Computed values

formula	symmetry	system	functional	density of electronic states g(E) within roughly 0.4 eV on either side of the Fermi level [states/eV per atom]	energy difference ΔE with respect to the unstrained lattice [meV per atom]	stress along the uniaxial loading direction (positive for tension) [GPa]
C6Mo2Si3V	P3m1	uniaxially strained by +3% along [1-100], zero transverse strain	DFT-PBEsol	0.327	11.05	10.37